Calculations on Ca₂GeNi₂ (space group C2/c) with SevenNet-l3i5 (machine-learned potential) yield an average volume per atom of 19.3 Å^3/atom.
With DFT-LDA, we obtain for a sheet of AlB₃N₂P₂ (space group Cm) (1L) (remark: doubtful) an ionisation energy of 5.56 eV.